Calculated properties

We ran r2SCAN+rVV10 on an (010)-oriented 180° domain boundary in polar orthorhombic ZrO₂, space group Pca2_1 (with the tetragonal pattern reversed and the polar layers shifted by half a cell, strained across the polar axis by 0% along a and -1.5% along b) (remark: not checked against measurements) and found that its DW energy is 260.1 mJ/m², its rigid-wall hopping barrier for one step, O staying in its cation tetrahedron is 419.2 mJ/m², its zero-barrier field for whole-wall motion (T = 0 K, oxygen remaining in its tetrahedral cation cage) is 34 MV/cm, its change in polarization across the wall, with oxygen staying in its cation tetrahedron is 113.4 μC/cm2 and its dilatation normal to the domain wall is 6 pm.